DFT results

Gd$_{3}$BiO$_{3}$ [C2/m, #12] by r²SCAN → mass density 8.81 g/cm3, formation energy with respect to competing phases 8 meV/atom, cohesive energy (E$_{coh}$) 6.23 eV/atom
Sc$_{6}$CoNi$_{2}$ [Immm, #71] by r²SCAN → surface energy of the most stable facet and termination 1.12 J/m², work function of the most stable termination of the lowest-energy surface 3.36 eV
CdIn$_{2}$Se$_{4}$ [I$\bar{4}$2m, #121] by r²SCAN → magnetic moment per atom 0.00 μB/atom
PtInSn [F$\bar{4}$3m, #216] by r²SCAN → formation energy from the elements -0.56 eV/atom
Ag$_{2}$HgSI$_{2}$ [Cmc2$_{1}$, #36] by the study of doping limits (r2SCAN, against HSE06's band edges) → CBM energy minus n-type Fermi-level pinning energy 0.80 eV
MoCrC [P2$_{1}$/c, #14] by GGA-PBEsol → formation energy from the elements -0.15 eV/atom
Pb$_{3}$ZnNb$_{2}$O$_{9}$ [Cm, #8], neutral O vacancy by r²SCAN → net moment change per monovacancy (ΔM$_{vac}$) 0.00 Bohr magnetons
Rb$_{2}$Pb$_{2}$Se$_{3}$ [C2/c, #15] by DD-RSH-CAM with spin-orbit coupling → calculated smallest vertical gap relative to the band gap E$_{g}$, both from DD-RSH-CAM 0.11 eV
CaIr$_{2}$GaGe [P4/nmm, #129] by r²SCAN → volume per atom 17.9 Å^3/atom
Hf$_{5}$Al$_{2}$C$_{3}$ [R$\bar{3}$m, #166], Br interstitial by r²SCAN (remark: with one Al atom pushed out of its site) → V(host + one Br atom) − V(host) 7.8 Å3
orthorhombic YF$_{3}$ [Pnma, #62], Li substitutional on Y by the study of a defect (r2SCAN, against HSE06's band edges, with one trapped carrier's self-interaction removed) → defect formation energy at mid-gap under the most favorable growth conditions -2.26 eV
AgZnAl$_{2}$ [R$\bar{3}$m, #166] by r²SCAN → magnetic moment per atom 0.00 μB/atom